When the reactant complex of the gas-phase ligand exchange Hf(N(CH3)2)4 + SiH2I2 → Hf(N(CH3)2)3I + SiH2IN(CH3)2 (singlet state) is calculated with ωB97X-D3(BJ), the Hf–N distance (bond broken in the reaction) is 2.26 Å, the Mayer bond order of the reaction's scissile Hf–N bond is 0.52, the Si–I distance (bond broken in the reaction) is 2.59 Å, the Mayer bond order of the reaction's scissile Si–I bond is 0.92, the Hf–I distance (bond formed in the reaction) is 4.78 Å and the Mayer bond order of the Hf–I bond formed in the reaction is 0.03.
When the intermediate in the aqueous cleavage of the Hf-N bond of HfF3-NH2 (a cluster model of the oxidised surface of a nitride of Hf) by F⁻ (3 further explicit waters, etchant at 1 mol/L, a path on which the metal first binds the new group; at this point: with the bond whole and a new group other than water on the metal) is calculated with B3LYP-D4/C-PCM, the d(Hf–N) for the bond to the leaving group is 2.401 Å, the d(Hf–O) of the new bond is 2.041 Å and the bond angle between the newly attached and departing groups is 180 deg.
When the gas-phase silylation Hf(N(CH3)2)3Cp + SiH4 → Hf(N(CH3)2)2(SiH3)Cp + HN(CH3)2 is calculated with ωB97X-D3(BJ), the internuclear separation of the reacting Hf–N bond in the first reactant is 2.05 Å, the Mayer bond order (MBO) of the reactive Hf–N bond in the first reactant is 1.04, the Hf Hirshfeld charge (first reactant) is 0.63 e, the H–Si interatomic distance for the bond undergoing reaction in the second reactant is 1.48 Å and the H–Si Mayer bond order in the second reactant (reacting bond) is 0.96.
When the metathesis reaction Hf(CH₃O)₄(g) + SiH₃N(CH₃)₂(g) → Hf(N(CH₃)₂)(CH₃O)₃(g) + SiH₃OCH₃(g) is calculated with ωB97X-D3(BJ), the length of the newly formed Hf–N bond in the first product is 2.04 Å, the Mayer bond order of the new Hf-N bond in the first product is 0.99, the Hirshfeld atomic charge of hafnium in product 1 is 0.83 e, the interatomic distance R(Si-O) of the newly created bond in the second product is 1.65 Å, the MBO(Si–O) for the new bond in the second product is 1.13 and the partial atomic charge of silicon in the second product (Hirshfeld method) is 0.38 e.